DFT results

| Crystal | System | Functional | Remark | Binding energy (positive if bound) relative to interstitial H 5.7 Å into the GaN, Fermi level at mid-gap of GaN [eV] | Binding energy of H (positive for bound) referenced to the H interstitial 5.7 Å deep in GaN, EF at the conduction-band minimum of GaN [eV] |
|---|---|---|---|---|---|
| Ga dangling bond with N_3 back-bonding and an added H, near the SiO2-on-GaN(1-100) interface | 0.7 Å deep in GaN, measured from interface 2 | HSE06 hybrid DFT | one site in one model; a lower structure may be missing; not checked against measurements | 0.67 | 2.69 |